crystal	space group	theory	calculated density [g/cm³]	mean nearest-neighbour distance [Å]	cell length a [Å]	b [Å]	length of lattice vector c [Å]	conventional unit cell angle β [°]
In$_{2}$MgSeSTe$_{2}$	Pc, no. 7	hybrid DFT (HSE06)	4.619	2.589	7.363	8.491	8.861	126.4